Computed values

## AlScRb2F4Cl4 [No. 139]
HSE03 results
computed bandgap: 5.78 eV

## Ti2TaNb3 [P-1], (001) surface, 13.8 Å film
r²SCAN+D3(BJ)-ATM results
work function: 4.69 eV

## tetragonal MoCoSr2O6, sodium at the strontium position, 1 in 6
r2SCAN results
remark: not the ground state
largest local magnetic moment (spin contribution): 2.954 μ_B

## W5MoSi2 [No. 115]
PET-OMat-S (machine-learned potential) results
formation energy per atom: -0.09 eV atom⁻¹